DFT results

MS0 run on Zr2MoO6 in C2/m finished: net magnetic moment μ = 0.22 μB per atom
DFT (PBEsol) run on Zr2Ta2MoC5 in Imm2, (010) surface, 9.0 Å film finished: electronic density of states near the Fermi level (within about 0.2 eV) = 0.335 states/eV per atom
SevenNet-0 (machine-learned potential) run on Ca3ScCu3Au in I4/mmm, tetragonal finished: ΔEf = -0.29 eV/atom
vdW-DF-cx run on CdHg4Se4Te(100) slab in I-4m2, tetragonal, 4.4 Å film finished: calculated band gap = 1.03 eV
PET-OMat-S (machine-learned potential) run on SnBiTe3 in P-31m, trigonal (remark: doubtful: it includes the strain energy of another functional's geometry) finished: ΔEf = -0.17 eV/atom
hybrid DFT (HSE06) run on Al6NP4As in Pm, Si substituting for P (site 4 of 4), 1 in 8 finished: calculated energy separation between the highest filled and lowest empty states = 0.000 eV
hybrid DFT (HSE06) run on Sr2ZnPAs, (100) film, about 14 Å thick (on the ordered crystal's own axes) finished: electron affinity χ = 2.31 eV
DFT (PBEsol) run on niobium oxide arsenate (NbAsO5) in P4/n, tetragonal, (100) surface, 16.5 Å film finished: electron affinity χ = 5.52 eV